Task: estimate the r2SCAN on r2SCAN+rVV10 geometries result for an unsupported 6-cation-layer HfO2 (101) slab cleaved from the tetragonal P42/nmc phase (indexed on a 3.6 × 3.6 × 5.2 Å cell, bare, doped with 1 N for O and 1 F for O per 45 Å² cell, dopants in the outermost cation layer) (remark: not checked against measurements; the doped film is only metastable).
Answer: solution energy (taking up HF and NH3 and giving off H2O) 1.097 eV per N and E_vac offset change vs. undoped film (dopant-side face − far face) -0.31 eV

Task: estimate the r2SCAN on r2SCAN+rVV10 geometries result for a free-standing (001) film of 6 cation layers cut from polar orthorhombic (Pca21) ZrO2 (polar axis c, 1×2 cell, with 2 × (OH⁻ added on the positive face and H⁺ added on the negative face), doped with 2 N for O and 1 O vacancy per 53 Å² cell, dopants in the middle layers) (remark: not checked against measurements; the doped film is only metastable).
Answer: solution energy with NH3 consumed and H2O released 3.117 eV per N